[r2SCAN+rVV10] NbIrS4 [Pmn21]: phonon cutoff frequency = 440 cm-1, centroid of the phonon DOS = 255 cm-1, equivalent Debye temperature for the first phonon frequency moment = 490 K, maximum phonon gap = 27 cm-1, zero-point energy correction = 47.5 meV per atom, specific heat at constant volume at 298 K = 0.315 J/g·K
[DFT-r2SCAN] Ag6SbAsS6 [R3]: phonon cutoff frequency = 360 cm-1, maximum ωLO(Γ) = 360 cm-1, centroid of the phonon DOS = 149 cm-1, equivalent Debye temperature for the first phonon frequency moment = 286 K, maximum phonon gap = 42 cm-1, zero-point energy correction = 27.7 meV per atom
[DFT-r2SCAN] BiSc2MoO8 [Cmmm] (remark: has imaginary modes; may be too low, without LO-TO splitting): phonon cutoff frequency = 799 cm-1
[r2SCAN+rVV10] Si2Se3S [Cm]: phonon cutoff frequency = 574 cm-1, maximum ωLO(Γ) = 566 cm-1, centroid of the phonon DOS = 238 cm-1, equivalent Debye temperature for the first phonon frequency moment = 456 K, maximum phonon gap = 45 cm-1, zero-point energy correction = 44.2 meV per atom